Simulation summary

Q: What does PBEsol give for Al3NP2 (space group P3m1) (at 20 GPa)?
A: The lowest q = 0 optical phonon frequency ν_opt (minus sign if imaginary) is 28.23 cm-1.

Q: What does PET-MAD-S 1.6 (machine-learned potential) give for PbZn3Hg2S5Se (space group Cm) (remark: without LO-TO splitting)?
A: The top zone-centre optical mode is 334 cm-1.

Task: estimate the SevenNet-0 (machine-learned potential) result for Al2Si2O7 (space group C2/m).
Answer: mean atomic volume 10.1 Å³ per atom

Task: estimate the LDA result for SnGe7As8Se8 (space group P2).
Answer: E_f -0.12 eV per atom

Q: What does BEEF-vdW give for Nb2Pd (space group I4/mcm)?
A: The E_f is -0.02 eV per atom.

Q: What does PET-OMat-S (machine-learned potential) give for MgCd2Hg2Se5 (space group R3m)?
A: The lowest q = 0 optical phonon frequency ν_opt (minus sign if imaginary) is 18.55 cm-1.

Task: estimate the r2SCAN result for Li5Br4F (space group R-3m).
Answer: lowest q = 0 optical phonon frequency ν_opt (minus sign if imaginary) -178.6 cm-1

Q: What does TASK give for Au2Ga2Se3S (space group Cm)?
A: The electron effective mass m* is 0.59 mₑ.

Q: What does r2SCAN+SOC give for Ta3Nb4 (space group I4/mmm) (-2.4% equibiaxial strain in (001), other strain components zero)?
A: The DOS within ~0.2 eV of E_F is 1.348 states/eV per atom, the elastic strain energy is 27.53 meV/atom and the mean in-plane stress (negative in compression) is -10.70 GPa.

Q: What does SCAN+rVV10 give for RuGa2 (space group Fddd) (+2.25% biaxial strain parallel to (001))?
A: The elastic strain energy is 13.94 meV/atom and the mean in-plane stress (negative in compression) is 6.365 GPa.

Q: What does PBEsol give for Li3Nb3Fe2OsSn3 (space group Imm2)?
A: The E_f is -0.29 eV per atom.

Q: What does BEEF-vdW give for Ti4NbV3Si4 (space group I-42m)?
A: The E_f is -0.62 eV per atom.

Task: estimate the AM05 result for Na3BaCa2P2Sb (space group Amm2).
Answer: E_f -0.72 eV per atom

Task: estimate the HSE06 result for YTi2Ge2 (space group I4/mmm).
Answer: computed band gap E_g 0.00 eV

Q: What does PET-OMAD-S (machine-learned potential) give for Al3BN2P2 (space group P-4m2) (remark: without LO-TO splitting)?
A: The top zone-centre optical mode is 717 cm-1.

Q: What does r2SCAN+rVV10 give for CdMnSn (space group P4/nmm) (remark: not the ground state)?
A: The mean atomic volume is 21.1 Å³ per atom.

Q: What does SevenNet-0+D3(BJ) (machine-learned potential) give for ZrP2O6F2 (space group P-3m1) (+3% equibiaxial strain in (0001), other strain components zero) (remark: without LO-TO splitting)?
A: The top zone-centre optical mode is 1048 cm-1.

Task: estimate the LDA result for Hf3Al2B4 (space group R32) (under uniaxial strain of +1.6% in the [1-100] direction, other dimensions fixed).
Answer: DOS within ~0.2 eV of E_F 0.125 states/eV per atom, elastic strain energy 3.440 meV/atom and uniaxial stress σ (positive in tension) 5.714 GPa

Task: estimate the rev-vdW-DF2 result for SrGaSn3 (space group I4mm) (remark: doubtful: this method may have relaxed the cell to another structure than the given one).
Answer: DOS within ~0.2 eV of E_F 0.471 states/eV per atom

Task: estimate the SevenNet-l3i5 (machine-learned potential) result for In2Si (space group I4/mcm) (on the lattice of In2Al) (remark: doubtful: it relaxed to a cell whose proportions differ from the given one's by over 8%).
Answer: lowest q = 0 optical phonon frequency ν_opt (minus sign if imaginary) -133.6 cm-1

Task: estimate the PET-MAD-S 1.6 (machine-learned potential) result for ZnSnP2 (zinc tin diphosphide) (space group P-4m2) (-0.8% biaxial strain parallel to (001)).
Answer: mean atomic volume 22.5 Å³ per atom

Task: estimate the HISS result for wurtzite zinc monosulfide (space group P63mc).
Answer: lowest q = 0 optical phonon frequency ν_opt (minus sign if imaginary) 75.89 cm-1

Task: estimate the RPA@r2SCAN result for Mo2PtCo (space group Pmm2).
Answer: E_f -0.13 eV per atom

Q: What does SevenNet-l3i5 (machine-learned potential) give for AlPTe3Se (space group P1)?
A: The mean atomic volume is 31.8 Å³ per atom.